Computed values

Q: What does TASK give for an O vacancy near the interface of amorphous ZrO2 on amorphous SiO2 (1.3 Å into the amorphous ZrO2 from interface 2, at a site bonded to 3 Zr) (remark: one site in one model; a metastable level in HSE06; the same calculation in HSE06 missed its lab check)?
A: The defect level (+1/0) above E_V of a-ZrO₂ is 3.23 eV.

Q: What does TASK give for oxygen vacancy with 2 incorporated hydrogen atoms near the interface of amorphous ZrO₂ on amorphous Al₂O₃ (at a depth of 0.1 Å in amorphous Al₂O₃ from interface 1) (remark: one site in one model; one charge is only metastable; the glass itself may hold the carrier; the passivant doesn't stay bonded at the defect; includes a wider rearrangement of the stack; the same calculation in HSE06 missed its lab check)?
A: The defect level (+4/+3) above E_V of a-ZrO₂ is 5.48 eV.